Q: What does r2SCAN give for the (010) face of Y₃GeS₂ (space group #71)?
A: The surface energy γ is 0.78 J m⁻².

Q: What does r2SCAN give for Ba4Pb2Mg11F34 (space group P-1) (temperature: 300)?
A: The c-axis κ_lat at 300 K from first-principles Boltzmann transport (r²SCAN) is 1.60 W/(m·K).

Task: estimate the HSE06 result for Cr₁₁Rb₈Cs₂Te₁₆ (space group #8).
Answer: theoretical minimum vertical gap between the valence and conduction bands 1.67 eV

Experiment gives Cu2CdGeTe4 (I-42m) a density of 6.12 g/cm³ (stannite, 300 K, X-ray).
Task: estimate the r2SCAN+rVV10 result for Cu2CdGeTe4 (space group I-42m).
Answer: ρ_calc 6.06 g/cm³, ΔE vs. competing phases 13 meV/atom and cohesive energy Ec 3.16 eV/atom

Task: estimate the PBEsol result for ordered MgHf₀.₅Zr₁.₅N₃ (space group #12).
Answer: ρ_calc 7.13 g/cm³, ΔE vs. competing phases 36 meV/atom and N(EF) 0.22 per eV per atom

Task: estimate the r2SCAN result for ZnPtSc (space group #63).
Answer: modulus of rigidity 53 GPa and E 141 GPa

Q: What does r2SCAN give for Al₂TlRbO₄ (space group #61)?
A: The average volume per atom is 15.2 Å³/atom.

Q: What does HSE06 give for beryllium selenate (space group #82) (temperature: 300)?
A: The lattice thermal conductivity along the c axis at 300 K (BTE, HSE06) is 11.18 W/(m·K).